1. gaseous TiH3Cl: ωB97X-D3(BJ) dipole moment 0.77 D
2. gaseous Mn(C3HF4)(CO)5 (C3HF4 has SMILES FC(F)=[C-]C(F)F), from the crystal with space group P21/c, 4 formula units per primitive cell: rev-vdW-DF2 dipole moment 1.18 D, lowest harmonic vibrational frequency 13 cm⁻¹, d$_{avg}$(Mn–C) 1.886 Å